According to an independent-particle absorption spectrum (r²SCAN, shifted to HSE06's gap), Na4SrP2 in R-3m, no. 166 (gap: HSE06, wavelength: 589, thickness: 500) has a theoretical absorption onset relative to the band gap of 0.07 eV, a real part of the complex refractive index at 589 nm of 3.06 and a Δn at 589 nm of 0.190.
According to hybrid DFT (HSE06), CsLiMn2As2 in P4mm, no. 99 has a maximum atomic magnetic moment μ_max of 4.22 Bohr magnetons, a saturation magnetisation μ_0M_s of 0.00 T and an energy of the lowest non-ferromagnetic order relative to the ferromagnetic state of -333 meV per magnetic atom.
At the DFT (PBEsol) level, BaSiH2 in Pnma shows a mean atomic volume of 17 Å³ per atom.
According to r²SCAN+rVV10, Na2CdSe2 in Pbcn has a volumetric mass density of 3.98 g/cm³, a formation energy ΔE_cp relative to the most competing phases of 33 meV atom⁻¹ and an E_coh per atom of 2.84 eV/atom.
At the r²SCAN+rVV10 level, Li2GeTeO6 in R3, no. 146 shows a volumetric mass density of 5.04 g/cm³, a formation energy ΔE_cp relative to the most competing phases of -17 meV atom⁻¹ and an E_coh per atom of 4.49 eV/atom.
At the r²SCAN+rVV10 level, MnS2 in R-3m, no. 166 (remark: the magnetic order is undecided) shows a net magnetization of 1.0 μB/atom.
According to hybrid DFT (HSE06), CsZrF5 in Imma, no. 74 has a theoretical minimum direct band gap of 8.81 eV.
At the hybrid DFT (HSE06) level, K2NiH4 in I4/mmm shows a theoretical minimum direct band gap of 3.08 eV.
At the a test of r²SCAN's magnetic order (no splitting calculated) level, BaCuB2O5 in C2 shows an average altermagnetic spin splitting (HSE06) of 0.000 eV.
At the r²SCAN+U level, Li2MnSiO4 in P1, no. 1 shows a formation energy ΔE_cp relative to the most competing phases of 19 meV atom⁻¹.
According to r²SCAN+rVV10, MnO(SeO3) in C2/m, no. 12 has a net magnetization of 0.0 μB/atom.
According to DFT (r2SCAN), Hf3Ni2Os3B2 in Cmmm, no. 65 has a ΔH_f of -0.6 eV/atom.